Calculated properties

At the r²SCAN+rVV10 level, a single S adatom on Mo(211) (remark: the slab's magnetism may be an artefact) shows a distance to the nearest Mo atom (at its lowest site) of 2.42 Å, a height above the clean surface's outermost atom (at its lowest site) of 1.30 Å, a Bader charge (at its lowest site) of -0.94 e and a magnitude of its Hirshfeld spin moment (at its lowest site) of 0.00 μB.